{"formula": "Cs2SrSn2Se2S2", "sg": "No. 12", "xc": "PET-MAD-S 1.6 (machine-learned potential)", "remark": "doubtful: the cell and its end members may not have kept one structure", "formation energy referenced to the C2/m phases of Cs2SrSn2Se4 and Cs2SrSn2S4 [meV atom⁻¹]": -4.236}
{"formula": "Cs2SrSn2SeS3", "sg": "No. 8", "xc": "SCAN", "remark": "doubtful: it includes the strain energy of another functional's geometry", "formation energy referenced to the C2/m phases of Cs2SrSn2Se4 and Cs2SrSn2S4 [meV atom⁻¹]": 0.242}